Within PBEsol, CsCu4P3 in R-3m, No. 166 is found to have a lowest optical phonon at the zone centre (negative if imaginary) of 52.88 cm⁻¹.
Within SevenNet-0 (machine-learned potential), LaSc2AlN4 in Pmmm (on the lattice of YSc2AlN4) is found to have a lowest optical phonon at the zone centre (negative if imaginary) of -235.7 cm⁻¹.
Within SevenNet-0 (machine-learned potential), Pb3PO4F3 in P1, No. 1 is found to have a lowest optical phonon at the zone centre (negative if imaginary) of 26.22 cm⁻¹.
Ca2Ta2O7 in Fd-3m (-1.5% uniaxial strain along [111]) was studied in PBEsol, where its lowest optical phonon at the zone centre (negative if imaginary) equals 46.09 cm⁻¹, its mean electronic relative permittivity equals 4.934, its long-wavelength refractive index (mean over directions) equals 2.221 and its birefringence (extraordinary less ordinary index) equals -0.010.
HfSn2O6 in P-31m, No. 162 (keeping the HfPt2O6 lattice) was studied in PBEsol, where its lowest optical phonon at the zone centre (negative if imaginary) equals 80.02 cm⁻¹, its mean electronic relative permittivity equals 4.551, its long-wavelength refractive index (mean over directions) equals 2.133 and its birefringence (extraordinary less ordinary index) equals -0.090.
anatase TiO2 (+1.5% uniaxial deformation along [100], cell otherwise fixed) was studied in r²SCAN, where its lowest optical phonon at the zone centre (negative if imaginary) equals 105.0 cm⁻¹, its mean electronic relative permittivity equals 6.032 and its long-wavelength refractive index (mean over directions) equals 2.456. In experiments on unstrained TiO2 (anatase, I41/amd), the electronic permittivity is 6.25 (at 600 nm) and the refractive index is 2.49 (at 589 nm, bulk).
Within PBEsol, ZrOTe in P4/nmm, No. 129 is found to have a lowest optical phonon at the zone centre (negative if imaginary) of 71.33 cm⁻¹, a mean lattice thermal conductivity at 300 K of 9.179 W/(m K), a lattice thermal conductivity across the c axis at 300 K of 13.11 W/(m K) and a mean lattice thermal conductivity at 300 K with a single isotope of each element of 9.387 W/(m K).
Al7P2As3Bi2 in R3m, No. 160 was studied in SevenNet-l3i5 (machine-learned potential), where its lowest optical phonon at the zone centre (negative if imaginary) equals 23.92 cm⁻¹.
Within HSE06, In2Si2S3O3 in P1, No. 1 (+2% uniaxial deformation along [001], cell otherwise fixed) is found to have a lowest optical phonon at the zone centre (negative if imaginary) of 57.32 cm⁻¹.
Within MACE-MPA-0 (machine-learned potential), CdS in R3m, No. 160 is found to have a lowest optical phonon at the zone centre (negative if imaginary) of 27.33 cm⁻¹.
Within HSE06, Mo2IrRh in P4/mmm, No. 123 (biaxial ε∥ = +1.6%, (001) plane) is found to have a lowest optical phonon at the zone centre (negative if imaginary) of 120.8 cm⁻¹.
Within HSE12s, anti-CdI2-type Ti2O (under +1.5% shear between [11-20] and [1-100]) is found to have a lowest optical phonon at the zone centre (negative if imaginary) of 184.9 cm⁻¹.
wurtzite BeO in P6_3mc, No. 186 (+1% strain applied along the [1-100] axis) was studied in SG4, where its lowest optical phonon at the zone centre (negative if imaginary) equals 321.8 cm⁻¹, its mean electronic relative permittivity equals 3.141 and its long-wavelength refractive index (mean over directions) equals 1.772. In the lab, unstrained BeO (P63mc) shows an electronic permittivity of 2.95 (square of refractive index). In the lab, unstrained BeO (wurtzite, P63mc) shows a refractive index of 1.73 (at 589 nm, 293 K).
AlInPBi in Pmm2, No. 25 was studied in HSE06, where its lowest optical phonon at the zone centre (negative if imaginary) equals 57.28 cm⁻¹.
Zn3Ir in I4/mmm, No. 139 was studied in HSE06, where its lowest optical phonon at the zone centre (negative if imaginary) equals 98.94 cm⁻¹.
InB3As2SbP in Pm, No. 6 was studied in PET-MAD-S 1.6 (machine-learned potential), where its lowest optical phonon at the zone centre (negative if imaginary) equals 63.52 cm⁻¹.